Task: estimate the PBEsol on r2SCAN+rVV10 geometries result for 2 Ti_Mg + 4 Li_Mg in 16-formula-unit rock-salt MgO (lowest arrangement found, stress-free, space group C2/m, pseudocubic axes a ≤ b ≤ c) (remark: not checked against measurements).
Answer: average Born effective charge of Ti along the a axis 4.37 e, average Ti Born charge Z* parallel to b 4.37 e, mean Born effective charge Z*_cc of Ti 4.50 e, average Born effective charge of Mg along the a axis 2.04 e, average Mg Born charge Z* parallel to b 2.04 e and mean Born effective charge Z*_cc of Mg 1.97 e